Computed values

compound & symmetry & theory & result \\
\hline
ScNbS$_4$ & P2/c & HSE & mean Sc–neighbor distance (6 nearest neighbors) 2.574 angstrom \\
Sc2Ti4O11 & C2/m & HSE & mean Sc–neighbor distance (6 nearest neighbors) 2.173 angstrom \\
ScWN$_3$ & P2$_1$/m & GGA-PBEsol & mean Sc–neighbor distance (6 nearest neighbors) 2.217 angstrom \\
Y2ScCu3O6 & C2/m & HSE & mean Sc–neighbor distance (6 nearest neighbors) 2.139 angstrom; mean Y–neighbor distance (6 nearest neighbors) 2.271 angstrom \\
ScInZr4N6 & C2/m & r²SCAN & mean Sc–neighbor distance (6 nearest neighbors) 2.281 angstrom; mean In–neighbor distance (6 nearest neighbors) 2.313 angstrom \\
YSc$_5$Se$_3$S$_3$ & Cm & r²SCAN & mean Sc–neighbor distance (6 nearest neighbors) 2.699 angstrom; mean Y–neighbor distance (6 nearest neighbors) 2.750 angstrom \\
Lu$_2$Sc$_4$Bi$_3$Te$_3$ & C2/m & r²SCAN & mean Sc–neighbor distance (6 nearest neighbors) 2.994 angstrom; mean Lu–neighbor distance (6 nearest neighbors) 3.032 angstrom \\
Y$_3$ScS$_6$ & Cm & r2SCAN+D3(BJ) & mean Sc–neighbor distance (6 nearest neighbors) 2.653 angstrom; mean Y–neighbor distance (6 nearest neighbors) 2.753 angstrom \\
Cs$_3$LaSc$_2$S$_6$ & Cm & r²SCAN & mean Sc–neighbor distance (6 nearest neighbors) 2.654 angstrom; mean La–neighbor distance (6 nearest neighbors) 2.884 angstrom \\